Simulation summary

At the G0W0 from r²SCAN level, Mo$_{2}$Tl$_{3}$LiO$_{8}$ (P6$_{3}$mc, no. 186) shows a calculated excess of the least direct gap over the band gap by G0W0, before the exciton of 0.09 eV.
At the r²SCAN+rVV10, for the best-conducting or the mean polarisation level, LaRu2Ge2 (I4/mmm) (wavelength: 633, thickness: 10) (remark: above a zero of ε1 at 1.51 eV that is too damped to count) shows an energy of the lowest plasmon for the best-conducting or the mean polarisation of 14.51 eV.
At the r²SCAN+rVV10 level, Al$_{2}$SiTe (C2/m, no. 12) shows a density of 3.37 g/cm³, an energy above competing phases of 41 meV/atom and a cohesive energy of 3.88 eV/atom.
According to DD-r²SCANH with spin-orbit coupling, Ca3SnTe4 (P4/mmm) has an excess of the least direct gap over the band gap by DD-r2SCANH of 0.00 eV.